Simulation summary

formula & space group & method & remark & mixing enthalpy with respect to R3 Li2TaNbS6 and R3 Na2TaNbS6 [meV per atom] \\
\hline
NaLiTaNbS6 & R3 & LAK & doubtful: it includes the strain energy of another functional's geometry & 6.400 \\